Calculated properties

Formula  Symmetry  Case  Theory  Result
Tc3NiP4  Pm, monoclinic  -  r²SCAN  calculated electronic band gap 0.00 eV
Hg8Bi  P-1, triclinic  -  DFT-LDA  mean atomic volume 24.1 Å^3/atom
NbRuP  Pnma  -  r²SCAN  net spin moment 0.00 μB/atom
MnAl3  P-1  -  r²SCAN  G 47 GPa; elastic modulus (E) 119 GPa
CdIn2SnN4  I-42m, tetragonal  (001)-oriented surface  r²SCAN  specific surface energy 1.70 J m⁻²
CdPuO4  Cmmm, orthorhombic  -  r²SCAN  ΔEf -2.22 eV atom⁻¹
In7GeV8O28  P1, triclinic  -  r2SCAN+U  ΔEf -2.17 eV atom⁻¹
La3SbS6  P21, monoclinic  neutral missing sulfur atom, S-rich conditions  r2SCAN+rVV10  energy of formation 2.26 eV
BaYCuTe3  Cmcm, orthorhombic  -  HSE  calculated Eg^dir 1.50 eV
AgIn2SbTe2  I-4m2, tetragonal  temperature: 300, bands: hse06, doping: 20  Boltzmann transport at a constant relaxation time (r2SCAN's bands fitted to HSE06's, with spin-orbit coupling)  power factor S²σ at optimal electron doping at room temperature for a relaxation time of 10 fs 0.7 μW/(cm K²); doping-optimised n-type power factor along the most favourable axis at room temperature for a 10 fs scattering time 0.7 μW/(cm K²); ratio of the maximum n-type power factor along the best axis to the worst-axis power factor at the same carrier concentration and 300 K 1.0; Seebeck coefficient at room temperature and a hole concentration of 10²⁰ cm⁻³ in the constant relaxation time approximation 90 μV/K; p-type conductivity mass at room temperature and a doping level of 10²⁰ cm⁻³ 0.48 m0; Fermi surface complexity factor at room temperature for a hole concentration of 10²⁰ cm⁻³ 1.7
LaPdSb2  P4/nmm, tetragonal  neutral missing lanthanum atom, La-rich conditions  r²SCAN  energy of formation 4.44 eV
KLaMo2O8  C2/m, monoclinic  -  r2SCAN+rVV10  ΔEf -2.66 eV atom⁻¹